First-principles data

crystal	symmetry	case	functional	remark	result
unpassivated, adsorbate-free Ge(001) surface, 2×1	-	reaction AsH3(g) → AsH2* + H* (dissociative adsorption; AsH2 goes to the Ge atom and H to the Sn atom) at neighbouring atoms of two dimers in one row (bare Ge and bare Sn), 2.56 nm² slab cell	r²SCAN+rVV10	-	zero-point vibrational energy (ZPVE) correction to the TS energy, relative to the separated reactants -0.05 eV; zero-point vibrational contribution to the energy of reaction, with the separated reactants as the zero of energy and the product as the final state 0.01 eV
GaAs (gallium arsenide)	F$\bar{4}$3m, cubic	(111) CTB, rotation twin, +3% strain along the plane normal (tension positive), mechanical work at that constant stress taken into account	HSE06 on r²SCAN geometries	-	electron potential-energy step across the fault, towards the cation face 0.001 eV
InP (F-43m) with C replacing 3.7% of the P atoms (7.3×10²⁰ cm⁻³)	-	periodically repeated neutral impurity, at the pure host's r2SCAN+rVV10 lattice constants, SOC not included	TASK on r²SCAN geometries	the same calculation in HSE06 missed its lab check	blue shift of the absorption edge 0.138 eV; hole Drude effective mass 0.513 m_0; unscreened plasma frequency 1.40 eV
wurtzite AlN alloyed with Zn and Zr at 16.7% and 16.7% of the cation sites, respectively	-	(0001) film, equibiaxial strain -2%, one SQS realization, cell contents Al$_{32}$Zn$_{8}$Zr$_{8}$N$_{48}$	r²SCAN	not checked against measurements	piezoelectrically stiffened longitudinal sound velocity along the c axis 8.78 km/s
a-SiO$_{2}$ slab with 4.1 surface OH per nm²	-	reaction [C2H3O2]* + Ru(acac)3 → acac* + [C2H3O2]Ru(acac)2 (Ru(acac)3 = tris(acetylacetonato)ruthenium) at a full inhibitor layer of acetic acid (bound by AcOH + OH* → C2H3O2* + H2O; 3.4 per nm²), less one molecule per cell,, 1.45 nm² periodic slab, gas held at 10 Pa	transition-state theory on r²SCAN+rVV10	not checked against measurements; crowded by its periodic images; one patch of a glass that a learned potential made; the slab has a lower form; with estimated vibrations	log10 of the net rate per site in s⁻¹ at 150 °C, ignoring competing reactions -18.9; log10 of the net rate per site in s⁻¹ at 250 °C, ignoring competing reactions -16.2; log10 of the net rate per site in s⁻¹ at 350 °C, ignoring competing reactions -14.4
cubic boron nitride	-	B monovacancy ($\mathrm{V_{B}}$), lowest-energy structure taken separately for each charge	r²SCAN	not checked against measurements	trace of the relaxation volume tensor for q = -2, E$_{F}$ at the VBM 2.5 Å3; defect relaxation volume in charge state -2 at E$_{F}$ = E$_{CBM}$ 1.4 Å3; slope of defect formation energy vs. (001) biaxial tensile strain, charge state -2, Fermi level at VBM -97 meV/%; strain derivative of the defect formation energy for uniaxial stress along [110] (tensile strain positive), charge state -2, E$_{F}$ at the VBM, minimum over defect orientations -78 meV/%; upper limit over orientations of the formation energy vs. tensile strain slope, uniaxial stress along [110], charge -2, Fermi energy at the valence band edge -19 meV/%
4H-silicon carbide	-	Si monovacancy ($\mathrm{V_{Si}}$), at the k site of the Si sublattice, magnetization 3 μB (charge state -1) and 2 μB (charge state -2), metastable geometry in charge state -1	DD-r²SCAN	-	(-1/-2) charge transition level above the VBM 2.56 eV; (-1/-2) charge transition level below the CBM 0.94 eV
gaseous RuCp(CO)2	-	name: dicarbonyl(cyclopentadienyl)ruthenium	r²SCAN-D4//ωB97X-D3(BJ)	not checked against measurements	IE_v 7.28 eV; AIE 7.06 eV; VEA 1.33 eV; EA_adiab 1.86 eV; anion vertical detachment energy 2.29 eV
the reaction cyclo[C(CH3)N(CH3)SiN(CH3)]* → SiN(C(CH3)(NCH3))(CH3)* on Ru(10-11)	-	-	rev-vdW-DF2	this method missed its lab check	activation energy from the adsorbed reactant 0.17 eV
PF$_{3}$* on Ir(111)	-	-	r²SCAN+rVV10//rev-vdW-DF2	the same calculation in rev-vdW-DF2 missed its lab check	adsorption energy E$_{ads}$ (negative = bound) -2.50 eV; formation energy taking HF(g), PH$_{3}$(g) and H$_{2}$(g) as reference states -3.89 eV
Ge (germanium)	Fd$\bar{3}$m, cubic	H on an interstitial site at the Shockley partial with a 30° angle between Burgers vector and dislocation line, Burgers vector 1/6⟨112⟩, line along ⟨110⟩, glide plane (111), core structure: glide set, with its core atoms paired along the line, one defect per 16.1 Å of line	r²SCAN	not checked against measurements	(+1/-1) transition level above the bulk valence band maximum for the defect at the dislocation core 0.17 eV; charge transition level ε(+1/-1) in the bulk, relative to the VBM 0.29 eV
clean α-Al$_{2}$O$_{3}$(0001)	-	Al atom (bonded to 3 Cl, and to 3 O of the surface) of intact adsorbed AlCl3, θ = 0.73 nm⁻²	HSE06 ΔSCF on r²SCAN+rVV10 geometries	not checked against measurements	Al 2p3/2 core-level shift with respect to Al bound to 3 Cl atoms in gaseous AlCl$_{3}$ -2.01 eV